First-principles data

formula & space group & system & method & remark & result \\
\hline
monoclinic ZrO2 & P21/c & Ba on Zr's site, charge -1, spin 1/2, about C1 symmetry, nucleus: Zr with 7 O at 2.02 to 2.35 Å, 2.14 Å from the atom with the most spin & DD-PBE0 on HSE06 geometries & this charge is never the stable one; the isotropic part lacks core polarization & ⁹¹Zr anisotropic hyperfine coupling constant b (A∥ = a + 2b) -2.24 MHz \\
alpha-quartz silica & - & F_O-Mg_Si pair, overall spin moment 0 μB when the defect charge is +1, 1 μB when it is 0 & HSE06 + one-dimensional multiphonon theory & it has rearranged away from the named sites; one vibration describes it poorly; from an extrapolated curve; other routes probably dominate; such values missed their lab check badly, and real capture can be far faster & σn (direct multiphonon, 300 K, q = +1) 9.6e-15 cm²; σn (direct multiphonon, 150 K, q = +1) 1.1e-14 cm²; σn (direct multiphonon, 450 K, q = +1) 1e-14 cm²; electron trapping coefficient at 300 K via direct multiphonon emission, trap charge state +1 prior to capture 1.6e-07 cm³/s; thermal activation energy of σn near 300 K, electron capture at q = +1 0.00 eV \\